First-principles data

Ca-doped wurtzite ZnO with Ca on 8.33% of cation sites ((0001) film at +1% biaxial strain, one quasi-random Zn44Ca4O48 cell, single domain) was studied in DFT (PBEsol) (remark: the same calculation in r2SCAN+rVV10 missed its lab check), where its clamped-film piezoelectric coefficient d33,f along the film normal equals 9.46 pm/V.

Within TASK on r²SCAN+rVV10 geometries, 2H-WSe2 (P63/mmc) with Ta on 12.5% of the W sites (2.0×10²¹ cm⁻³) (bulk layered crystal, periodic array of neutral dopants, at the undoped r2SCAN+rVV10 lattice, no spin-orbit coupling) (remark: the same calculation in HSE06 missed its lab check; the sampled k-points may miss some valleys) is found to have a hole Drude effective mass of 0.870 mₑ and an unscreened plasma frequency of 1.79 eV.

A tungsten substitutional on ruthenium in RuSi (Pm-3m, no. 221) was studied in RPBE + defect scattering theory (remark: not checked against measurements; may not be converged with the cell's size), where its dρ_0/dc (c → 0) equals 5.19 μΩ cm per at.%.

Within r²SCAN+SOC + Boltzmann transport with a constant relaxation time, PtSiSr (P213, no. 198) (r2SCAN structure) (remark: the same calculation in r2SCAN missed its lab check on Hall coefficients for a constant mean free path) is found to have an ordinary RH at 295 K (low-field limit, negative if electron-like) of 9.98 ×10⁻¹⁰ m³/C.

Within r²SCAN-D4//ωB97X-D3(BJ), gaseous ZrCl3(OiPr) (name: trichloro(isopropoxo)zirconium) (remark: not checked against measurements) is found to have an ionisation energy (vertical) of 10.19 eV, an adiabatic ionisation energy of 9.78 eV, a vertical electron affinity EA_v of 0.26 eV, an adiabatic electron affinity (EA_a) of 0.92 eV and an E(neutral) − E(anion) at the anion's equilibrium geometry of 1.76 eV.

Within r²SCAN + transition-state theory, oxygen vacancy in low-density amorphous InGaZnO4 (5.53 g/cm³) (168-atom sample no. 6) (remark: a learned potential made the glass; not checked against measurements) is found to have an activation energy of diffusion for the defect in the +2 charge state, 100–400 °C of 1.18 eV and a lg(D0 / cm² s⁻¹), charge state +2, Arrhenius fit over 100–400 °C of -1.6.

an intermediate of the gas-phase ligand exchange Ni(CH2CHCH2)Cp + AlCl3 → Ni(CH2CHCH2)Cl + AlCpCl2 (singlet, with both the old and the new bonds) was studied in ωB97M-V//ωB97X-D3(BJ) (remark: not checked against measurements; spin-contaminated), where its relative enthalpy at 298 K (vs. separated reactants) equals -77.8 kJ mol⁻¹.

An O atom (bonded to 3 Ga at 1.83 to 1.93 Å) in Ga2O3 with an amorphous structure (defect-free, quenched sample 3) was studied in r²SCAN with semicore states (remark: such values missed their lab check; a learned potential made the glass), where its NQCC C_Q for ¹⁷O equals 5.58 MHz.

Within ωB97M-V//PBE0-D3(BJ), gaseous Cr(vtms)(CO)5 (vtms: vinyltrimethylsilane) is found to have a ground-state spin multiplicity of 1.

Ga-doped wurtzite Al0.67Sc0.33N with Ga on 8.33% of cation sites ((0001) film at -3% biaxial strain, one quasi-random Al28Sc16Ga4N48 cell, single domain) was studied in DFT (PBEsol) (remark: not checked against measurements), where its piezoelectric modulus e33 equals 1.46 C/m2, its piezoelectric modulus e31 equals -0.77 C/m2, its piezoelectric modulus e15 equals -0.48 C/m2 and its piezoelectric stress constant e31,f of a clamped thin film equals -1.50 C/m2.

An O atom (bonded to 2 In and 2 Zn; 3.83 Å from the defect) at interstitial H (charge -1; as a hydroxyl; nearest metals Zn at 2.4 Å, Ga at 2.5 Å, Zn at 2.6 Å, In at 2.8 Å and In at 3.0 Å) in amorphous In-Ga-Zn-O (In:Ga:Zn = 5:1:6) was studied in HSE06 on r²SCAN geometries (remark: such values missed their lab check; a learned potential made the glass; it may ionize in a larger cell; metals trap two of the electrons, and in HSE06 such forms are almost never as stable as charge +1), where its NQCC C_Q for ¹⁷O equals 2.11 MHz.

Ru(0001) with subsurface interstitial S (1.7 S atoms/nm², most stable site 2.15 to 4.3 Å deep) was studied in BEEF-vdW on rescaled rev-vdW-DF2 geometries (remark: the same calculation in rev-vdW-DF2 missed its lab check on pure metals; metastable, as a structure with a displaced host atom lies lower), where its S absorption energy relative to H2S(g) − H2(g) (negative if exothermic) equals 3.93 eV and its energy with respect to surface-adsorbed S equals 6.35 eV.

epitaxial Cu strained to the in-plane lattice of Au(110) was studied in r²SCAN+rVV10 (remark: this method missed its lab check on wetting; two layers have merged into one denser, buckled layer; a form with a torn or sheared substrate is lower), where its ΔE per atom for adding monolayer 2 from unstrained bulk metal equals 0.51 eV.

An O atom (bonded to 1 Ga and 3 Zn; to 1 In, 1 Ga and 1 Zn without the defect; 2.18 Å from the defect) at an O vacancy (charge +2; the missing O was bonded to 2 Ga and 1 Zn; nearest metals Zn at 1.9 Å, Ga at 2.2 Å, Zn at 2.5 Å, Zn at 2.6 Å and Ga at 2.9 Å) in amorphous In-Ga-Zn-O (In:Ga:Zn = 1:1:2) was studied in HSE06 on r²SCAN geometries (remark: such values missed their lab check; a learned potential made the glass; includes a lasting rearrangement of the glass; the sign means little, as η is near 1), where its NQCC C_Q for ¹⁷O equals 3.44 MHz.

Within optB88-vdW//PBE0-D3(BJ), the gas-phase reaction CH3CH(CH3)NCCHNC(CH3)CH3 → CH3C(CH3)NCH + CH3CH(CH3)NC (remark: not checked against measurements) is found to have a reaction enthalpy at 298 K of 181.8 kJ mol⁻¹.

the gas-phase dissociative ionization e⁻ + Si(tBu)F2 → SiF2⁺ + tBu + 2 e⁻ was studied in PBE0-D3(BJ)//ωB97X-D3(BJ) (remark: not checked against measurements), where its reaction threshold energy from thermochemistry at 0 K equals 12.08 eV.

An O atom (bonded to 4 Hf at 2.10 to 2.22 Å; 3.2 Å from the defect's centre; 4.3 Å into the monoclinic HfO2(010) from the electrode's outer plane) at interstitial O (1.5 Å into the monoclinic HfO2(010) from the electrode's outer plane) in a stack of monoclinic HfO2(010) between W(110) electrodes with 5.6 more O per nm² was studied in r²SCAN ΔSCF (remark: atoms' shifts narrowly missed their lab check; one small model of the interface; the shift's zero is unsure by a few tenths of an eV), where its O 1s core-level binding-energy shift ΔEB from the mean peak position 3 to 5.5 Å from the metal in monoclinic HfO2(010) with the defect absent equals 0.43 eV.

Within PBEsol ΔSCF on r²SCAN+rVV10 geometries, a C atom (in C7H8OSi; bonded to 2 C and Si) of the adsorbed product of the step O-H* + O-SiPh(OMe)2* → (O)2SiPh(OMe)* + MeOH (earlier: SiPh(OMe)3 binds at O-H and loses OMe as MeOH) on a-SiO2 (4.1 OH/nm²) (coverage 0.69 per nm²) (remark: not checked against measurements; one small patch, and a learned potential made the glass; the surface is metastable, as it has a lower form; the product may have lower forms) is found to have a core-level C 1s binding-energy shift (relative to C bonded to 2 C and Si in gaseous SiPh(OMe)3) of 0.28 eV.

A surface Ni atom (bonded to H and 4 Si, and to Si of the adsorbate; 0.2 Å above the adsorbate-free surface's top heavy atom) beside intact adsorbed SiH3 on clean NiSi(010) (Pnma setting, b the shortest axis) (coverage 0.89 per nm²) was studied in r²SCAN ΔSCF on r²SCAN+rVV10 geometries (remark: its lab check passed, but had no case like this; the thin slab distorts; the surface is metastable, as it has a lower form; its calibration, in a metal, may not carry over; at best metastable, as a reacted form is lower), where its Ni 2p3/2 XPS peak position on a Fermi-referenced binding-energy scale calibrated with one measured line equals 853.21 eV.

Within DFT (PBEsol), rutile-type TiO2 with 1 Al on the Ti sublattice and 1 F on the O sublattice per 8-formula-unit cell (lowest arrangement found, (101) film clamped to the lattice of SnO2, space group P1, the ideal rutile cell's axes, single domain at 0 K and fixed strain) (remark: the same calculation in r2SCAN+rVV10 missed its lab check; for one orientation of the dopants; the cell is polar, so this may be a frozen ferroelectric's response; undoped rutile TiO2 comes out much too soft) is found to have a secant permittivity along the film normal between ±1 MV/cm of 89.1, a change in out-of-plane polarization from 0 to 1 MV/cm, for the stiffer sign of the field of 7.68 μC/cm² and a stored energy density at an out-of-plane field of 1 MV/cm in the stiffer direction of 3.81 J/cm³.

SiF2(ads) on NbSi2(10-12) with Si termination was studied in detailed balance with unit sticking on RPBE//rev-vdW-DF2 (remark: the same calculation in rev-vdW-DF2 missed its lab check on binding energies), where its base-10 logarithm of the desorption rate constant in s⁻¹ at 200 °C equals 2.6, its base-10 logarithm of the desorption rate constant in s⁻¹ at 300 °C equals 5.0 and its base-10 logarithm of the desorption rate constant in s⁻¹ at 400 °C equals 6.6.

INT2 for Ge–Sn cleavage by HF in the GeSn cluster model Ge(OH)3-SnH3 in aqueous solution (3 further explicit waters, etchant at 1 mol/L, associative path; at this point: with the bond broken and a new group on the center) was studied in ωB97M-V/SMD//B3LYP-D4, where its partial charge on the central Ge from IAO population analysis equals 1.87 e, its leaving-tin IAO charge equals -0.13 e and its Wiberg bond index (WBI) for the new Ge-F bond equals 0.64.

the second transition state in the aqueous oxidation of the Si-Si bond of Si(SiH3)(OH)2-SiH3 (a cluster model of silicon) by peracetic acid (3 further explicit waters, etchant at 1 mol/L, multistep oxidation; at this point: 2 Si-O bonds form, Si-Si breaks and O-O breaks) was studied in ωB97M-V/SMD//B3LYP-D4, where its Si-Si Wiberg bond order (bond to the leaving group) equals 0.70, its partial charge on the central Si from IAO population analysis equals 1.14 e, its leaving-silicon IAO charge equals 0.39 e and its Wiberg bond order of the Si–O bond being formed equals 0.05.

Within DFT-LDA, a parallel bilayer of BN sliding from Ab Bc to Ab Ca stacking (at -4% biaxial strain, sites lettered from the bottom, anions in capitals) (remark: not checked against measurements; the LDA lacks long-range dispersion) is found to have a binding energy per area between adjacent layers of 10.49 meV/Å^2.